Formula	Symmetry	System	Method	Calculated E_g [eV]
Li2HfBr6	P-31m, no. 162	2D sheet, layer count 2	r2SCAN+D3(BJ)	3.76
Cu2ZrS3	P21/m, no. 11	2D sheet, 1L nanosheet	rVV10	0.61
Zr6VGa2	-	(10-10)-oriented film, slab thickness of about 13 Å, indexed in the ordered cell, Ga atoms nearest the surface replaced with Sn	DFT-PBEsol	0.00
Ta3Mn	P4/mmm, no. 123	-	hybrid DFT (HSE06)	0.00
Sn2PtS6	R-3, no. 148	-	evGW0@r2SCAN	2.83
MgCuZn2Se4	I-42m, no. 121	(100) slab, 14.0 Å thick	r2SCAN+D3(BJ)	0.00
Nb2CSTe	P3m1, no. 156	2D sheet, layer count 3	rVV10	0.00
Ta5Mo4	I4/mmm, no. 139	(110) slab, 6.8 Å thick	hybrid DFT (HSE06)	0.00
Mg7Pd2Ag	P3m1, no. 156	-	hybrid DFT (HSE06)	0.00
Ti8Si	I4/mmm, no. 139	(100) slab, 12.9 Å thick	hybrid DFT (HSE06)	0.00
RhSn4	I41/acd	(001) surface, 11.6 Å film	hybrid DFT (HSE06)	0.00
Pt5PdZn4	P4/mmm, no. 123	-	hybrid DFT (HSE06)	0.00
ordered CdS0.6Se0.4	Immm, no. 71	(100) slab, 5.8 Å thick	DFT-PBEsol	0.00
MgPt2In	I4/mmm	(100) surface, 10.4 Å film	HISS	0.00
Ru2IrO6	-	(0001)-oriented film, thickness ≈ 8 Å, indexed as {111} in the underlying cubic cell	DFT (r2SCAN)	0.00
MgScHfFe	P4mm, no. 99	(110) slab, 8.6 Å thick	WC	0.00
CdZn2SSe2	I-4m2, no. 119	(100) slab, 6.0 Å thick	DFT (r2SCAN)	2.05
RbMgSbBr6	P312, no. 149	(11-20) slab, 14.1 Å thick	PBEsol+D3	2.71
LaIrZn	P-6m2, no. 187	(11-20) slab, 6.5 Å thick	hybrid DFT (HSE06)	0.00
Al2NP	R3m	(11-20) surface, 5.2 Å film	hybrid DFT (HSE06)	1.70
RbNa2AsO4	I222, no. 23	-	DD-RSH-CAM	8.12
K2YO6I	Fm-3m, no. 225	(110) slab, 8.7 Å thick	HSE12	3.63
Ni3Sb2As2	P21/c	-	BEEF-vdW	0.00
IrSbAs	-	(001)-oriented film, slab thickness of about 9 Å, indexed in the ordered cell, As atoms nearest the surface replaced with P	hybrid DFT (HSE06)	0.00